ordered NaTa0.25Nb0.75O3 (Im-3m) | LDA (remark: doubtful: the cell and its end members may not have kept one structure) | enthalpy of mixing ΔH_mix from the Pm-3m end members NaTaO3 and NaNbO3 0.179 meV per atom
ordered NaTa0.5Nb0.5O3 (P4/mmm) | r²SCAN (remark: doubtful: it includes the strain energy of another functional's geometry) | enthalpy of mixing ΔH_mix from the Pm-3m end members NaTaO3 and NaNbO3 0.292 meV per atom